- (10-10) W2MoN3 surface (P-62m, no. 189), 12.9 Å film: DFT (PBE) (remark: doubtful) D(E) averaged from about 0.2 eV below to about 0.2 eV above E_F 0.601 states/eV per atom
- TaNb3C4 (Pmm2, no. 25), vanadium-for-Ta substitution, 1 in 4: DFT (PBEsol) D(E) averaged from about 0.4 eV below to about 0.4 eV above E_F 0.247 states/eV per atom
- Sr3CaZn2N4 (Amm2, no. 38): DFT (PBEsol) (remark: doubtful) total (electronic + ionic) dielectric constant 22.7
- (11-20) CoPtSi4 surface (R-3m, no. 166), 7.8 Å film: r2SCAN+rVV10 vacuum work function 5.16 eV
- ZrTi3SO7 (Cm, no. 8): DFT (PBEsol) hole effective mass m_h* harmonically averaged over directions 2.268 m_e
- InAlSb2 (P-4m2, no. 115): DFT (r2SCAN) cell length a 4.496 angstrom, cell length c 6.372 angstrom
- (1 1 0) GeSiO4 surface (C2221, no. 20), 5.1 Å film: DFT (PBE) EA 4.24 eV
- (0001) Li2MgPb surface (P63/mmc, no. 194), 4.3 Å film: RPBE γ_surf 0.33 J/m^2
- rock-salt ScN (Fm-3m), neutral H interstitial, 32-atom cell: DFT (LDA) D(E) averaged from about 0.4 eV below to about 0.4 eV above E_F 0.068 states/eV per atom
- (0 0 1) C49-titanium disilicide surface, 8.9 Å film: rVV10 vacuum work function 4.61 eV [observed: TiSi2 (Fddd): work function 3.95 eV]
- SiGe (Cm, no. 8), P-for-Si substitution (site 3 of 5), 1 in 15: DFT (PBE) cell length a 13.12 angstrom, b-axis length 3.973 angstrom, cell length c 9.665 angstrom, doped-site bond distance d_avg, averaged over the 4 nearest neighbours 2.390 angstrom, volumetric strain based on volume per atom -0.579 %
- Sn3ZnO4 (Pmm2, no. 25), 2D sheet, 1 layer: MACE-MPA-0+D3(BJ) (machine-learned potential) cleaving energy 0.46 J/m^2
- In4PAs3 (Pmm2), Te substituting for As (site 1 of 2), 1 in 12: DFT (r2SCAN) computed widest band gap in the vicinity of the Fermi level 0.259 eV, computed HOMO-LUMO gap 0.000 eV
- Sr2HfRuO6 (I4/m, no. 87), N-for-O substitution (6-fold site), 16.7% N: DFT (PBEsol) cell length a 5.609 angstrom, doped-site bond distance d_avg, averaged over the 2 nearest neighbours 1.987 angstrom, volumetric strain based on volume per atom 0.666 %
- Ru4Co2Cu2Al7 (Cm, no. 8), Mo-for-Ru substitution (next to 7 Al, 2 Co, 2 Cu and 3 Ru), 25% Mo: DFT (PBEsol) cell length a 14.92 angstrom, b-axis length 2.945 angstrom, cell length c 9.215 angstrom, doped-site bond distance d_avg, averaged over the 14 nearest neighbours 2.789 angstrom, volumetric strain based on volume per atom 1.509 %
- M'-yttrium orthotantalate, neutral O monovacancy (4-fold site), 24-atom cell, from the pure elements: DFT (PBE) formation enthalpy 5.87 eV